With r2SCAN with HSE06 band edges, we obtain for Al$_{Zn}$ in inverse spinel zinc orthostannate (Imma) (Wyckoff 4c, x = 0.25, y = 0.25, z = 0.25, in the chemical potential limit that most favors the defect) (remark: further charges may be stable) an E$_f$(q = 0, E$_F$ = E$_{VBM}$) of 0.55 eV.
With r2SCAN with HSE06 band edges, we obtain for Zr$_{Hf}$ in rutile hafnia (defect formation energy minimized over growth conditions) (remark: further charges may be stable) an E$_f$(q = 0, E$_F$ = E$_{VBM}$) of 0.19 eV, an E$_f$(q = -1, E$_F$ = E$_{VBM}$) of 5.47 eV, an E$_f$(q = -2, E$_F$ = E$_{VBM}$) of 10.69 eV, an E$_f$(q = -3, E$_F$ = E$_{VBM}$) of 16.67 eV and an E$_f$(q = -4, E$_F$ = E$_{VBM}$) of 21.46 eV.
Calculations on Sr$_{i}$ in Ba$_3$Sr$_4$O$_7$ (Immm) (defect formation energy minimized over growth conditions) with r2SCAN with HSE06 band edges (remark: further charges may be stable) yield an E$_f$(q = +2, E$_F$ = E$_{VBM}$) of -2.03 eV and an E$_f$(q = +1, E$_F$ = E$_{VBM}$) of 1.81 eV.
With r2SCAN with HSE06 band edges, we obtain for a vanadium-on-Al antisite in aluminium vanadate (AlVO$_4$) (I$\bar{4}$) (defect formation energy minimized over growth conditions) (remark: further charges may be stable) an E$_f$(q = +2, E$_F$ = E$_{VBM}$) of -3.77 eV, an E$_f$(q = +1, E$_F$ = E$_{VBM}$) of -2.00 eV and an E$_f$(q = 0, E$_F$ = E$_{VBM}$) of 0.89 eV.
Calculations on Mn$_{Sb}$ in YSbSe$_3$ (P2$_1$/m) (defect formation energy minimized over growth conditions) with r2SCAN+rVV10 with HSE06 band edges (remark: further charges may be stable) yield an E$_f$(q = -1, E$_F$ = E$_{VBM}$) of 0.92 eV.
With r2SCAN+rVV10 with HSE06 band edges, we obtain for O$_{i}$ in bismuth oxyiodate (BiO(IO$_3$)) (Pca2$_1$) (at the chemical potentials of the host's decomposition phases) an E$_f$(q = +2, E$_F$ = E$_{VBM}$) of -0.34 eV and an E$_f$(q = +1, E$_F$ = E$_{VBM}$) of 0.56 eV.
Calculations on Ti$_{Nb}$ in Ba$_2$LaNbO$_6$ (C2/m) (defect formation energy minimized over growth conditions) with r2SCAN with HSE06 band edges yield an E$_f$(q = -1, E$_F$ = E$_{VBM}$) of 2.69 eV.
Calculations on Ti on Nb's site in MgNb2O6 (Pbcn) (in the growth that favours it most) with r2SCAN with HSE06 band edges yield an E$_f$(q = +3, E$_F$ = E$_{VBM}$) of -1.19 eV, an E$_f$(q = +2, E$_F$ = E$_{VBM}$) of -0.43 eV, an E$_f$(q = +1, E$_F$ = E$_{VBM}$) of 0.39 eV, an E$_f$(q = 0, E$_F$ = E$_{VBM}$) of 1.98 eV and an E$_f$(q = -1, E$_F$ = E$_{VBM}$) of 3.00 eV.
With r2SCAN with HSE06 band edges, we obtain for O$_{N}$ in Zr$_3$O$_3$N$_2$ (Cm) (Wyckoff position 2a at (0.56, 0, 0.36), chemical potentials most favourable to the defect) (remark: further charges may be stable) an E$_f$(q = +1, E$_F$ = E$_{VBM}$) of -2.44 eV.
With r2SCAN with HSE06 band edges, we obtain for N$_{O}$ in Mg$_2$Mo$_3$O$_8$ (P6$_3$mc) (Wyckoff position 2a at (0, 0, 0.05), chemical potentials most favourable to the defect) an E$_f$(q = 0, E$_F$ = E$_{VBM}$) of 1.44 eV.
Calculations on W$_{Sb}$ in Mg$_2$InSbN$_4$ (Pmn2$_1$) (at the chemical potentials of the host's decomposition phases) with r2SCAN with HSE06 band edges (remark: further charges may be stable) yield an E$_f$(q = +1, E$_F$ = E$_{VBM}$) of -1.18 eV and an E$_f$(q = 0, E$_F$ = E$_{VBM}$) of 1.03 eV.
With r2SCAN with HSE06 band edges, we obtain for Si$_{N}$ in SrSi$_7$N$_{10}$ (Pc) (Wyckoff position 2a at (0.2, 0.16, 0.33), chemical potentials most favourable to the defect) (remark: further charges may be stable) an E$_f$(q = +2, E$_F$ = E$_{VBM}$) of -0.21 eV.